First-principles data

compound & space group & theory & remark & energy of mixing ΔE_mix (reference states: V2Bi and Hf2Bi, both in space group I4/mmm) [meV/atom] \\
\hline
intermetallic HfV3Bi2 & Cmcm, #63 & r²SCAN & doubtful: the cell and its end members may not have kept one structure & -70.40 \\